We ran PBEsol on a neutral In vacancy in Ag5InSn in P4/mmm (28-atom cell) (remark: doubtful) and found that its density of states N(E) averaged over approximately EF ± 0.4 eV is 0.365 states/eV per atom.
We ran r2SCAN on Mo replacing Ni in ilmenite-type NiO3Ti (substituted fraction x = 1/8) (remark: not the ground state) and found that its net spin magnetisation per cell is 16 Bohr magnetons.
When Bi replacing Mg in rutile F2Mg in P42/mnm (substituted fraction x = 1/8) is calculated with mBJ (remark: doubtful: differences from other cells or methods may come from unequal k-meshes, smearings or other settings), the maximum local spin moment is 0.667 Bohr magnetons.
We ran PET-OMAD-S (machine-learned potential) on Al2AsIn3N4 in Cm and found that its volume per atom is 15.6 A^3/atom.
When a neutral Fe antisite on the P site in Fe5GaP in P4/mmm (28-atom simulation cell) is calculated with r2SCAN, the density of states N(E) averaged over approximately EF ± 0.4 eV is 0.506 states/eV per atom, the spin polarization around the Fermi energy is -32.15 %, the net spin magnetisation per cell is 48.92 Bohr magnetons and the maximum local spin moment is 2.568 Bohr magnetons.
When AsIn4S4Sb3Sn4 in R3m is calculated with PBEsol, the volume per atom is 28.9 A^3/atom.
We ran PBEsol on the (1 0 0) surface of CuNiRhTa in I-4m2 (slab thickness = 3.8 Å) and found that its work function Φ is 4.94 eV.
When the (1 0 0) surface of CuLi5O4 in P-1 (slab thickness = 6.6 Å) is calculated with PBEsol+U+D3(BJ), the calculated VBM–CBM gap is 1.36 eV.
When the (0001) surface of Bi3Mn2 in R-3c (slab thickness = 8.7 Å) is calculated with HSE12, the magnetic moment is 1.63 Bohr magnetons per atom.
When the (1 0 1) surface of NNbZr in P4/nmm (slab thickness = 9.1 Å) is calculated with vdW-DF3-opt1, the work function Φ is 4.08 eV.
When Bi3CuO6 in P2/m is calculated with MACE-MPA-0+D3(BJ) (machine-learned potential), the volume per atom is 14.7 A^3/atom.
When a thin film exposing the (010) face of FeLiO6Pb2 (thickness t ≈ 8 Å (ordered-cell indices), Zr substitution at the outermost Pb sites) is calculated with r2SCAN, the calculated VBM–CBM gap is 0.00 eV.
When CS4Se3Y8 in R-3m is calculated with PBEsol, the density of states N(E) averaged over approximately EF ± 0.4 eV is 0.340 states/eV per atom.
When O4TiW in I-4m2 is calculated with PBEsol, the formation energy from the elements is -2.47 eV/atom.
When a thin film exposing the (101) face of HgTi (approximately 14 Å thick, with Pd on the outermost Hg sites) is calculated with HSE06, the density of states N(E) averaged over approximately EF ± 0.2 eV is 0.405 states/eV per atom, the spin polarization around the Fermi energy is 8.15 % and the maximum local spin moment is 1.564 Bohr magnetons.
We ran BLYP on Sr replacing K in B6BrK3O10 in R3m (substituted fraction x = 1/6) and found that its net spin magnetisation per cell is 1 Bohr magnetons and its maximum local spin moment is 0.193 Bohr magnetons.
We ran r2SCAN on a neutral Y vacancy in ordered YIr2Ge1.5Si0.5 in P-4m2 (40-atom simulation cell) and found that its density of states N(E) averaged over approximately EF ± 0.4 eV is 0.477 states/eV per atom.
We ran r2SCAN+SOC on the (1 0 0) surface of CaSr2Zn9 in C2/m (slab thickness = 4.5 Å) (remark: doubtful: it includes the strain energy of another functional's geometry) and found that its γ_surf is 0.72 J/m².
We ran HSEsol on RhCo3Ni2Al6 in C2/m and found that its density of states N(E) averaged over approximately EF ± 0.4 eV is 0.213 states/eV per atom, its spin polarization around the Fermi energy is 21.67 % and its maximum local spin moment is 1.337 Bohr magnetons.
We ran LDA on a neutral Fe vacancy (site 3 of 3) in Ti4Fe3Pd in P4/mmm (32-atom cell) and found that its density of states N(E) averaged over approximately EF ± 0.4 eV is 1.012 states/eV per atom, its spin polarization around the Fermi energy is 2.55 %, its net spin magnetisation per cell is 0.455 Bohr magnetons and its maximum local spin moment is 0.204 Bohr magnetons.
We ran r2SCAN on As replacing Se (site 3 of 3) in ordered Mg0.375Zn0.625S0.625Se0.375 in Pm (substituted fraction x = 1/6) and found that its a is 6.847 Å, its b is 3.934 Å, its lattice parameter c is 13.02 Å, its average distance from the dopant site to its 4 nearest neighbors is 2.451 Å and its change in cell volume per atom is -0.041 %.
We ran HSE06 on the (1 1 0) surface of CrZn3Zr4 in P4/mmm (slab thickness = 4.6 Å) (remark: doubtful: it includes the strain energy of another functional's geometry) and found that its γ_surf is 1.59 J/m².
When Pb replacing Ag in AgCo2S4 in I41/amd (substituted fraction x = 1/4) is calculated with PBEsol, the density of states N(E) averaged over approximately EF ± 0.4 eV is 0.397 states/eV per atom.
When the (1 1 0) surface of CaMgYZn in P4mm (slab thickness = 7.6 Å) is calculated with HSE06, the density of states N(E) averaged over approximately EF ± 0.2 eV is 0.706 states/eV per atom.